We ran SCAN+rVV10 on RbNaCdF6 (P312) (+1.5% shear strain between [11-20] and [0001]) and found that its DOS near EF (about ±0.2 eV) is 1.208 states/eV per atom, its ΔE vs. the undeformed cell is 0.160 meV/atom and its shear component of the stress tensor is 0.192 GPa.